Computed values

A neutral Sc vacancy defect in Sc<sub>2</sub>CoAl<sub>3</sub> in P6<sub>3</sub>/mmc (36-atom host supercell, chemical potentials taken from the elemental phases) was studied in hybrid DFT (HSE06) (remark: doubtful: it includes the strain energy of another functional's geometry), where its formation enthalpy equals 2.79 eV.
A neutral Ga vacancy defect (site 4 of 7) in ordered Ga<sub>0.875</sub>Al<sub>0.125</sub>P in R3m (48-atom host supercell, chemical potentials taken from the elemental phases) was studied in DFT (PBEsol), where its formation enthalpy equals 4.31 eV.
Neutral antisite Mg on the Ni sublattice in Mg<sub>5</sub>Ni in P-62m (36-atom simulation cell, Ni-rich chemical potentials) was studied in DFT (LDA) (remark: doubtful: it includes the strain energy of another functional's geometry), where its formation enthalpy equals -0.19 eV.
Within PET-OMAD-S (machine-learned potential), a neutral Ir vacancy defect in CaIr<sub>2</sub>Zn<sub>4</sub> in I4/mmm (28-atom host supercell, chemical potentials taken from the elemental phases) is found to have a formation enthalpy of 1.53 eV.